First-principles data

DFT (r2SCAN) run on GaN [P63mc, hexagonal], B substituting for Ga at a c-type threading screw dislocation (TSD), Burgers vector b = [0001], ξ ∥ [0001], most stable core structure found, defect spacing of 10.4 Å along the dislocation line finished: distance between boron and its closest atom in the bulk, charge 0 = 1.66 Å, Löwdin charge of B in the bulk, charge state 0 = 0.41 e, relaxation volume Ω_rel in the bulk for charge state 0 = -13.2 Å3